First-principles data

Task: estimate the RPBE + dilute-defect thermodynamics result for Al2Lu (Fd-3m, no. 227) (Lu-rich by 0.2 at.%) (remark: the same calculation in r2SCAN missed its lab check on diffusion in compounds; a lower path may exist).
Answer: Arrhenius activation energy of diffusion by Lu interstitials at 300 °C, including defect formation and migration 5.13 eV